Compound, Symmetry, Case, Functional, Remark, Result
LiFe(SO4)F, P1, -, r²SCAN+U, -, modulus of rigidity 32 GPa; tensile modulus 85 GPa
BiGeS4, P-3, -, r²SCAN+rVV10, -, V/N 23 Å3/atom
tetragonal CuF7OSn, P4mm, -, r²SCAN+rVV10, -, calculated density 3.98 g/cm3; decomposition energy ΔEd (compound minus competing phases) 245 meV/atom; crystal binding energy relative to isolated atoms 3.44 eV atom⁻¹
trigonal Al2O6W, P-31m, -, hybrid DFT (HSE06), -, V/N 9 Å3/atom
triclinic PS4Sc, P-1, -, hybrid DFT (HSE06), -, computed energy band gap 2.7 eV
hexagonal CdGa3Nb5, P63/mcm, -, r²SCAN+rVV10, -, calculated density 8.56 g/cm3; decomposition energy ΔEd (compound minus competing phases) 165 meV/atom; crystal binding energy relative to isolated atoms 5.14 eV atom⁻¹; DOS at the Fermi level 0.55 per eV per atom
triclinic Mg2Se5Ti2, P1, -, r²SCAN+rVV10, the magnetic order is undecided, maximum local magnetic moment 0.81 Bohr magnetons; μ0M 0.06 T; magnitude of the spin polarization at the Fermi level 23 %
tetragonal HMn3Ni, P-4m2, -, DFT (r2SCAN), -, modulus of rigidity 49 GPa; tensile modulus 127 GPa
LuCoC, P42/mmc, "double counting: fixed, bands: pbesol, kelvin: 600", "PBEsol+DMFT at 600 K with a fixed double counting, paramagnetic", -, "Eg (DMFT, paramagnetic) 0.0 eV; DFT+DMFT mass enhancement factor 2.20; DMFT electronic specific heat coefficient per formula unit 15.1 mJ/(mol K²); maximum persistent local moment μ_loc (one Cartesian component, paramagnetic DMFT) 0.62 Bohr magnetons; largest equal-time local moment along one axis in DMFT 1.54 Bohr magnetons"
Sc3Co3Ga2Sn, P-62m, -, DFT (r2SCAN), the magnetic order is undecided, total magnetic moment per atom 0.0 μB per atom
hexagonal Cu4FeIn8Mn3O20, P-6m2, -, r²SCAN+U, -, V/N 13 Å3/atom
monoclinic Au2MoS4, C2/m, -, r²SCAN+rVV10, -, heat of formation -0.4 eV atom⁻¹